Calculated properties

crystal & system & functional & remark & result \\
\hline
amorphous phase of In-Ga-Zn-O with 3:1:1 cation stoichiometry & O atom (bonded to 1 In, 1 Ga and 2 Zn; 2.77 Å from the defect) at an O vacancy with one H 3.9 Å away (charge -1; as H on metal; the missing O was bonded to 2 In and 1 Zn; the metals nearest to the vacant site are Ga at 1.1 Å, Zn at 1.8 Å, Zn at 2.0 Å, In at 3.3 Å and Zn at 3.4 Å) & r2SCAN meta-GGA & such values missed their lab check; a learned potential made the glass; it may ionize in a larger cell; metals trap two of the electrons, and in HSE06 such forms are almost never as stable as charge +1 & C_Q(¹⁷O) 3.30 MHz; asymmetry parameter of the nuclear quadrupole interaction 0.89 \\
clean amorphous InGaZnO4 after addition of HCl at 3.4 nm⁻² & recoil ejection of Cl from the surface, kick along the outward normal to the Cl atom, which has 1 Cl-In bond to the surface and lies 0.01 Å below the highest atom, 1.16 nm² cell at 0 K, one trajectory after a recoil of 4.921 eV & r2SCAN molecular dynamics & the fragment may still share charge with the slab where its flight was stopped; a learned potential made the glass & ΔE_pot at 10.3 fs 0.57 eV; ΔE_pot at 20.8 fs 1.37 eV; ΔE_pot at 34.3 fs 2.13 eV; ΔE_pot at 47.8 fs 2.64 eV; ΔE_pot at 64.3 fs 3.01 eV; ΔE_pot at 82.3 fs 3.26 eV \\
low quartz (SiO2) & P interstitial (P_i) & DD-RSH-CAM & a lower state may be missing; this method missed its lab check on levels & zero-phonon line (ZPL) for electron capture at q = +1 5.58 eV; Franck-Condon shift dFC for capture of an electron by a center of charge +1 3.28 eV; mean phonon energy of the q → q − 1 electron-capture transition with q = +1 66 meV; classical barrier for nonradiative electron capture in the +1 charge state 0.40 eV; emission maximum assuming radiative electron capture by a center of charge +1 2.29 eV; free-to-bound emission linewidth at room temperature (electron capture in charge state +1) 1.18 eV \\
regular Si atom (as a self-trapping site) near the interface of HfO2/SiO2 on Si0.75Ge0.25(001) strained to Si & 2.4 Å into the amorphous SiO2 from interface 4, the lower (001) face of Si0.75Ge0.25 against SiO2, at a site bonded to 4 O & HSE06 hybrid DFT & one site in one model & net spin magnetic moment in charge state 0 0.00 Bohr magnetons \\
isolated graphene monolayer & one impact of a neutral 50 eV Ar atom, incident along the normal, on a line that passes 1.10 Å from C at the top and 1.11 Å from C at the top, slab at 0 K & r2SCAN molecular dynamics & one trajectory, not a mean & kinetic energy of the atoms remaining in or on the target in the last MD frame (420 fs) 13.64 eV; rise in the system's potential energy when the run ends at 420 fs 21.97 eV; dissipated energy E_diss from damping that mimics the surrounding solid (end of run, 420 fs) 12.86 eV \\
gaseous In2(C5H9O2)2(C4H9)4 in the saturated vapor over solid In2(C5H9O2)2(C4H9)4 (C5H9O2 has SMILES [O-]CC1CCCO1, C4H9 has SMILES [CH2-]C(C)C) & molecular crystal, space group P-1, 1 formula unit per primitive cell, hypothetical packing copied from the Al analogue & PBE0-D4//rev-vdW-DF2 & the same calculation in rev-vdW-DF2 missed its lab check on differences between like compounds; melting and decomposition are ignored; this method overstates metal-organics' vapor pressures, on average over tenfold & mole fraction in the saturated vapor at a total pressure of 1 Torr 1 \\
β-Ga2O3 & Os atom occupying a Ga lattice site (Os_Ga), charge +1, spin 1, on the Ga site with 6 O at a mean 2.00 Å, about Cs symmetry, nucleus: Ga with 6 O at 1.92 to 2.09 Å, 3.11 Å from the atom with the most spin, mean of 2 alike & HSE06 hybrid DFT & - & ⁶⁹Ga quadrupole coupling constant 10.5 MHz; nuclear quadrupole coupling asymmetry η 0.46; N↑ − N↓ in the atom's Voronoi cell -0.002 electrons; spin-up minus spin-down s occupation in the atom's PAW sphere -0.001 electrons; integrated p spin density inside the atomic PAW sphere -0.001 electrons \\
AlH2(CH3) adsorbate on D0₂₃-type ZrAl3(110), Al termination & - & detailed balance with unit sticking on rev-vdW-DF2 & this method missed its lab check on binding energies & base-10 logarithm of the desorption rate constant in s⁻¹ at 200 °C -5.2; base-10 logarithm of the desorption rate constant in s⁻¹ at 300 °C -1.2; base-10 logarithm of the desorption rate constant in s⁻¹ at 400 °C 1.5 \\